According to PBEsol, a (100) slab of Ti2NbZn intermetallic (space group I4/mmm) (t_film = 5.9 Å) has an electron work function of 4.0 eV.

At the r²SCAN level, a (110) slab of indium telluride In3Te (space group P4/mmm) (t_film = 5.6 Å) shows an electron work function of 4.1 eV.

According to vdW-DF, a (10-10) slab of IrNi intermetallic (space group R-3m) (t_film = 4.6 Å) has an electron work function of 4.7 eV.

According to HSE06, the (010) surface of PdNi2B (space group Cmcm) (8.3 Å film) has an electron work function of 4.6 eV.

According to HISS, the (010) surface of MgIn3Sn2 (space group Cmmm) (7.1 Å film) has an electron work function of 4.2 eV.

According to optB88-vdW, a (100) slab of lanthanum palladium nickel germanide LaPdNiGe2 (space group P4/nmm) (t_film = 4.2 Å) has an electron work function of 3.8 eV.

According to vdW-DF3-opt1, a (100) slab of Ta4Mo3 intermetallic (space group C2/m) (t_film = 10.1 Å) has an electron work function of 4.3 eV.

According to r²SCAN, a (10-10) slab of ScIrGa intermetallic (space group P-62m) (t_film = 6.1 Å) has an electron work function of 3.6 eV.

At the LDA level, a sheet of VSnS4 (space group Pmn21) (1 layer) (remark: doubtful) shows an electron work function of 6.1 eV.

According to LDA, a (001) slab of radium palladium oxide Ra2PdO3 (space group Immm) (t_film = 13.5 Å) has an electron work function of 2.3 eV.

According to BLYP, a (110) slab of Nb2MnPd intermetallic (space group P4/mmm) (t_film = 6.1 Å) has an electron work function of 3.6 eV.

According to HSE06, a (001) slab of strontium nickel oxide SrNiO3 (space group Pnma) (t_film = 8.0 Å) (remark: doubtful) has an electron work function of 5.8 eV.

At the optPBE-vdW level, a (10-10) film of Zr3Ir2PdAl3 (about 12 Å thick (on the ordered crystal's own axes)) shows an electron work function of 4.1 eV.

At the r²SCAN level, a (0001)-oriented slab of Ti3Mo2 intermetallic (≈9-Å-thick layer, film plane {111} in the underlying cubic frame, outermost Ti exchanged for Mn) shows an electron work function of 4.6 eV.

At the PBEsol level, a (11-20) slab of MgYPd4Sn2 intermetallic (space group R-3m) (t_film = 11.5 Å) shows an electron work function of 3.9 eV.

At the HSE06 level, a (100) film of V2MoAu (about 9 Å thick (on the ordered crystal's own axes)) (remark: doubtful: the cells may be in different spin or electronic states, so their differences needn't come from the stated change) shows an electron work function of 3.9 eV.

At the HSE06 level, a (010)-oriented slab of Sr4RhAg intermetallic (approximately 14 Å thick, indexed in the ordered unit cell, with Ca on the outermost Sr sites) shows an electron work function of 2.8 eV.

At the PBEsol level, neutral Va_Mn in a sheet of Mn2GeI6 (calculated in a cell of 36 atoms) (remark: not the ground state) shows an electron work function of 5.5 eV.

At the HSE06 level, the ordered CoGa0.5Al0.5 (110) surface (space group Fm-3m) (t_film = 4.0 Å) (remark: doubtful: the cells may be in different spin or electronic states, so their differences needn't come from the stated change) shows an electron work function of 4.3 eV.

At the PBEsol level, the (100) surface of VAlO3 (space group P21/m) (9.8 Å film) (remark: not the ground state) shows an electron work function of 4.6 eV.

At the PBEsol level, a (100) slab of SrAu2Ag2 intermetallic (space group I4/mmm) (t_film = 8.3 Å) shows an electron work function of 3.5 eV.

At the PBEsol level, a (110) film of Mn2CoZn (about 8 Å thick, with Hg for the outermost Zn) (remark: doubtful) shows an electron work function of 4.6 eV.

According to PBEsol, a (11-20) slab of titanium tin bismuth nitride Ti4SnBiN2 (space group P-6m2) (t_film = 8.0 Å) has an electron work function of 3.8 eV.

According to PBEsol, a (10-10) slab of Y6RuGa2 intermetallic (space group P-62m) (t_film = 13.4 Å) has an electron work function of 3.1 eV.

At the r2SCAN+rVV10 level, the (010) surface of Y2CrMoCSi2 (space group Cm) (5.6 Å film) (remark: doubtful: the run may have ended in a false, metastable or unconverged electronic or spin state) shows an electron work function of 3.9 eV.

At the r2SCAN+rVV10 level, a (101) slab of Ti2Fe intermetallic (space group I4/mmm) (t_film = 8.4 Å) shows an electron work function of 3.3 eV.

According to PBEsol, a (001) slab of V5Al2 intermetallic (space group C2/m) (t_film = 13.2 Å) has an electron work function of 3.7 eV.

At the optB86b-vdW level, a (100) slab of titanium tungsten nickel silicide TiWNi2Si2 (space group P21/m) (t_film = 12.1 Å) shows an electron work function of 3.3 eV.

At the r²SCAN level, a (100) slab of Pt2Ni2Cu5Al intermetallic (space group C2) (t_film = 4.2 Å) shows an electron work function of 5.0 eV.

At the HSEsol+SOC level, the (10-10) surface of Ti6Bi2P (space group P-62m) (18.8 Å film) shows an electron work function of 4.0 eV.

At the HSE06 level, a (100) slab of yttrium nickel germanide YNiGe2 (space group Cmcm) (t_film = 6.1 Å) shows an electron work function of 4.3 eV.

At the HSE03 level, a (100) slab of BaSr8Ca4 intermetallic (space group I4/m) (t_film = 14.8 Å) shows an electron work function of 2.6 eV.